## NbMo3S4Se2Te2 [P3m1]
rVV10 results
C33: 58.90 GPa
C44: 12.63 GPa
ν_VRH: 0.276

## Mg2HgZn3S6 [P3m1]
HSEsol results
cell volume per atom: 21.2 Å^3/atom

## beta-MoGe2 [I4/mmm], +1.6% uniaxial strain along [001]
r2SCAN+D3(BJ) results
electronic density of states near the Fermi level (within about 0.2 eV): 0.185 states/eV per atom
average vF: 4.221 10⁵ m/s
E(ε) − E(0): 4.106 meV/atom
uniaxial stress (+ tensile, − compressive): 5.334 GPa

## Pd2NiIn4 [R-3m], lattice fixed to that of Pd2NiSn4
MACE-MPA-0 (machine-learned potential) results
lowest q = 0 optical phonon frequency ν_opt (minus sign if imaginary): 63.75 cm⁻¹

## RbCa2Cl5 [Immm]
r²SCAN results
ΔEf: -2.62 eV/atom

## BaNiBr6 [R-3m]
r²SCAN results
electronic density of states near the Fermi level (within about 0.2 eV): 0.291 states/eV per atom

## BaNiBiO6 [P312], lattice fixed to that of BaPtBiO6
r²SCAN results
lowest q = 0 optical phonon frequency ν_opt (minus sign if imaginary): 61.55 cm⁻¹

## Rb2ScInI2Br4 [P-1]
r2SCAN+D3(BJ)-ATM+SOC results
computed band gap: 2.23 eV

## Co3PdSi4 [R3]
PET-OMat-S (machine-learned potential) results
C44: 77.34 GPa
ν_VRH: 0.318
polycrystalline longitudinal elastic wave velocity vl: 6.640 km/s
transverse acoustic velocity vT in polycrystalline form: 3.432 km/s
Debye characteristic temperature from elastic data: 504.0 K

## BaGa3Si [I4mm]
PBEsol+SOC results
electronic density of states near the Fermi level (within about 0.2 eV): 0.227 states/eV per atom

## TiVWN3 [P-6]
MS-B86bl results
cell volume per atom: 9.5 Å^3/atom

## TiRhCu [C2/c], under biaxial strain of +3% in the (010) plane
r2SCAN+D3(BJ)-ATM results
electronic density of states near the Fermi level (within about 0.2 eV): 0.485 states/eV per atom
E(ε) − E(0): 25.60 meV/atom
mean in-plane stress σ∥ (positive = tensile): 9.439 GPa

## HfPtSSe3 [P3m1], under 6 GPa pressure
rVV10 results
lowest q = 0 optical phonon frequency ν_opt (minus sign if imaginary): 40.89 cm⁻¹

## MgLuY [I4mm]
BEEF-vdW results
cell volume per atom: 28.2 Å^3/atom

## SrCa3Hg8 [Cm]
PET-OMAD-S (machine-learned potential) results
Hill shear modulus: 17.11 GPa
Hill-averaged Young's modulus: 45.26 GPa
highest phonon frequency at q = 0 for the cell used in the calculation: 186.2 cm⁻¹
enthalpy of mixing ΔH_mix from the Imma end members CaHg2 and SrHg2: 4.692 meV/atom
ν_VRH: 0.323
polycrystalline longitudinal elastic wave velocity vl: 2.555 km/s

## Ba2CaPbS4 [P2/m]
optPBE-vdW results
remark: without LO-TO splitting
highest phonon wavenumber at q = 0 (without LO–TO splitting): 241 cm⁻¹

## YScO2H2 [P-4m2]
MS1 results
average electron effective mass: 0.88 mₑ

## Si3GeCl8 [Pm]
rVV10 results
computed band gap: 1.82 eV

## MgZnTe2 [Pmc21], under biaxial strain of -2.4% in the (100) plane
r2SCANh results
computed Eg^dir: 2.581 eV

## KGaPo2 [I4/mcm]
vdW-DF results
remark: doubtful: it includes the strain energy of another functional's geometry
ΔEf: -0.61 eV/atom

## TiPtPdZn [I-4m2]
BLYP results
cell volume per atom: 15.8 Å^3/atom

## Be4Si3CN8 [C2], uniaxially strained by -3.6% along [001], zero transverse strain
GGA-PBEsol results
static dielectric constant ε0: 8.5

## PtNiSi [F-43m]
WC results
electronic density of states near the Fermi level (within about 0.2 eV): 0.521 states/eV per atom
average vF: 5.560 10⁵ m/s

## BaCoCu2O4 [P4/mmm]
CHGNet 0.3.0 (machine-learned potential) results
incompressibility: 63 GPa

## In2Ga3As4Bi [I-4m2]
GGA-PBEsol results
electronic density of states near the Fermi level (within about 0.2 eV): 0.099 states/eV per atom

## HfAuCuIn [F-43m]
r²SCAN results
incompressibility: 142 GPa

## Ba7SrO8 [P-6m2]
rigid-ion Morse (force field) results
Hill shear modulus: 27.33 GPa
Hill-averaged Young's modulus: 70.75 GPa
highest phonon frequency at q = 0 for the cell used in the calculation: 473.5 cm⁻¹
enthalpy of mixing ΔH_mix from the P63/mmc end members BaO and SrO: 8.452 meV/atom
ν_VRH: 0.294
polycrystalline longitudinal elastic wave velocity vl: 3.960 km/s

## VCuAu2 [I-4m2]
GGA-PBEsol results
remark: not the ground state
C12: 154.4 GPa
C13: 140.3 GPa
C33: 206.1 GPa
C44: 70.24 GPa
highest spin magnetic moment among all atomic sites: 1.854 μ_B
ν_VRH: 0.362

## LaPdSiN [P4/nmm]
GGA-PBEsol results
lowest q = 0 optical phonon frequency ν_opt (minus sign if imaginary): 105.8 cm⁻¹
phonon contribution to the basal-plane electrical resistivity at room temperature: 29.29 micro-ohm cm
c-axis electron-phonon resistivity at room temperature: 25.62 micro-ohm cm
electron-phonon coupling strength λ: 0.375
mean free path le of conduction electrons at room temperature: 6.539 nm

## ZnMoF6 [R-3]
GGA-PBEsol results
cell volume per atom: 13.6 Å^3/atom

## Sr5Se4Te [I4/m]
HSE results
C13: 14.75 GPa
C33: 93.74 GPa
C44: 20.80 GPa
ν_VRH: 0.231
polycrystalline longitudinal elastic wave velocity vl: 4.128 km/s
transverse acoustic velocity vT in polycrystalline form: 2.442 km/s

## Ga5P4Sb [I-4m2]
GGA-PBEsol results
transverse acoustic velocity vT in polycrystalline form: 3.189 km/s
Debye characteristic temperature from elastic data: 378.2 K